Computed values

Within RPBE ΔSCF on r2SCAN+rVV10 geometries, an O atom (bonded to 3 Ir of the surface) of reacted O3 (split into O2 (on Ir) and O (on Ir)) on bare Ir(111) (coverage 0.98 per nm²) (remark: not checked against measurements; other products may be lower) is found to have an O 1s XPS chemical shift referenced to O bonded to O in gas-phase O3, with the work function of the surface without adsorbate added of -5.93 eV.
An Al-on-Ga substitution next to an O self-interstitial in InGaZnO4 (space group P2/m) (Ga and Zn ordered in rows, charge 0, on the O site with 1 Ga at 1.94 Å and 3 In at 2.21 to 2.23 Å, atom: O with 1 O at 1.45 Å, 1 Al at 1.83 Å and 1 In at 2.19 Å, part of the defect) was studied in PBEsol ΔSCF on r2SCAN geometries (remark: such values missed their lab check), where its O 1s XPS chemical shift vs. the mean of all oxygen sites in the defect-free crystal equals 1.63 eV.
Within r2SCAN ΔSCF, an O atom (neighbours Ga at 1.82 Å (which has 4 O), In at 2.11 Å (5 O), In at 2.27 Å (6 O); 2.36 Å from the defect) at interstitial H (charge -1; as H on metal; nearest metals In at 2.0 Å, Ga at 2.1 Å, In at 2.2 Å, Ga at 2.6 Å and Ga at 3.0 Å) in a-InGaZnO (In:Ga:Zn = 2:2:1) (remark: not checked against measurements; a learned potential made the glass; usually not the lowest form at this charge; without the cell's charged background, about 0.2 eV higher per unit of positive charge) is found to have a ΔEB(O 1s) with respect to the pristine-film O average of -0.40 eV.
Within PBEsol ΔSCF on HSE06 geometries, an O atom (bonded to 1 Si at 1.62 Å and 2 Hf at 2.20 to 2.22 Å; 2.5 Å from the defect's centre; 0.2 Å into the amorphous HfO2 from the interface) at an O vacancy with added F (charge -1; 1.6 Å into the amorphous HfO2 from the interface) in a stack of a-HfO2/a-SiO2 stack (remark: atoms' shifts narrowly missed their lab check; one small model of the interface; includes a wider rearrangement of the stack; atoms move off their sites) is found to have an O 1s core-electron binding energy shift (ΔCEBE), zeroed at the interior average of the amorphous HfO2 film without the defect of 0.29 eV, an initial-state (IS) core-level shift ΔEIS of O 1s, with the mean binding energy inside the defect-free amorphous HfO2 taken as zero of -0.33 eV and a screening contribution to the O 1s binding-energy shift with respect to the average inside the a-HfO2 without the defect of 0.62 eV.